DFT results

Q: What does DFT-PBEsol give for GaZnTi₂ (I4/mmm, tetragonal) (cell parameters taken from Ti₂ZnSn)?
A: The electrical resistivity at 300 K is 27.9 μΩ cm.

Task: estimate the DFT-r2SCAN result for Ga₂InBaGe (Imm2, orthorhombic).
Answer: electrical resistivity at 300 K 27.5 μΩ cm

Q: What does DFT-PBEsol give for HfNbCSi (Pmn21)?
A: The electrical resistivity at 300 K is 80.9 μΩ cm.

Task: estimate the DFT-r2SCAN result for CuLaP (P6₃/mmc, hexagonal).
Answer: electrical resistivity at 300 K 57.7 μΩ cm

Task: estimate the DFT-PBEsol result for MoPdGa (P-6m2).
Answer: electrical resistivity at 300 K 45.3 μΩ cm

Task: estimate the DFT-PBEsol result for Ag₂Cd₂CaBa (P3̄m1, trigonal).
Answer: electrical resistivity at 300 K 23.1 μΩ cm

Task: estimate the DFT-r2SCAN result for Mo₆NbV (Amm2, orthorhombic).
Answer: electrical resistivity at 300 K 5.3 μΩ cm

Q: What does DFT-r2SCAN give for Sn₂ScLa₂ (Immm, orthorhombic)?
A: The electrical resistivity at 300 K is 60.4 μΩ cm.